First-principles data

At the GGA-PBEsol level, the (0001) surface of La2Pd6B in P-3m1 (21.2 Å film) shows a density of states N(E) averaged over approximately EF ± 0.2 eV of 0.344 states/eV per atom. At the DFT-LDA level, the (001) face of V₂TaSi₆ in C222, orthorhombic (slab thickness = 12.8 Å) shows a density of states N(E) averaged over approximately EF ± 0.2 eV of 0.603 states/eV per atom. According to HSE, the (001) face of CoMoGe in Pnma, orthorhombic (slab thickness = 6.9 Å) has a density of states N(E) averaged over approximately EF ± 0.2 eV of 0.534 states/eV per atom. According to r²SCAN+SOC, the (100) face of In₂AuBaGe in I4mm, tetragonal (slab thickness = 9.3 Å) has a density of states N(E) averaged over approximately EF ± 0.2 eV of 0.617 states/eV per atom.